Computed values

## Si(100) (2×1) reconstructed surface with every dimer atom capped by one H, reaction PH3 → PH2* + H* (opening one of the surface's Si-Si bonds), 1.18 nm² surface unit cell
r2SCAN+rVV10 results
interatomic distance across the newly formed P–Si bond in the relaxed product: 2.28 angstrom
interatomic distance across the newly formed H–Si bond in the relaxed product: 1.49 angstrom